* 3R-MoSSe (R3m), -1.5% biaxial strain in the (0001) plane: PBEsol on HSE06 bands + SOC electron mobility at 300 K (normal to the strained plane) 206.6 cm²/(V s), hole mobility at 300 K (mean over directions) 163.6 cm²/(V s), hole mobility at 300 K (in the strained plane, on average) 191.3 cm²/(V s), hole mobility at 300 K (normal to the strained plane) 108.2 cm²/(V s)
* germanium monosulfide (GeS) (P3m1), +1% biaxial strain in the (0001) plane: PBEsol on HSE06 bands + SOC (remark: doubtful) electron mobility at 300 K (normal to the strained plane) 66.76 cm²/(V s)
* ordered In₀.₅Al₀.₅P (P-4m2), +1.5% biaxial strain in the (110) plane: PBEsol on HSE06 bands + SOC (remark: doubtful) electron mobility at 300 K (normal to the strained plane) 148.6 cm²/(V s) [experiment: In0.5Al0.5P (alloy, F-43m): electron mobility 400 cm²/(V s) (1e+17 carriers per cm³, 300 K, n-type, Se-doped)]